DFT results

Formula	Space group	Functional	Result
BiCoO(AsO4)	P-1	HSE06, on the structure from r2SCAN+U, of the electrons alone, at long wavelengths	birefringence 0.091; refractive index 2.014
S5Sb4	P2_1	DD-RSH-CAM with spin-orbit coupling	theoretical excess of the least direct gap over the band gap by DD-RSH-CAM 0.12 eV